Calculated properties

With DFT (r2SCAN), we obtain for the (001) surface of GdCo2Ni2B in Cmm2 a surface energy of 2.00 J/m².